Simulation summary

r2SCAN+rVV10 run on initially clean cubic TaN(100) after adsorption of 10.4 H atoms per nm², cell area 0.77 nm² (remark: a rebuilt layer, which a real surface needn't reach; from a provisional projection; the slab may be too thin; the starting surface has a lower form) finished: mean ICOHP per H-Ta bond, added H with 2 Ta neighbors = -2.53 eV, ICOBI-derived mean bond order of H–Ta bonds formed by added H having 2 Ta in the first coordination shell = 0.37